Simulation summary

1. PdTe₂ (palladium ditelluride) [P3̄m1, trigonal], external pressure of 1 GPa: LDA (remark: doubtful: it includes the strain energy of another functional's geometry) enthalpy referenced to the pyrite-type polymorph -44.54 meV/atom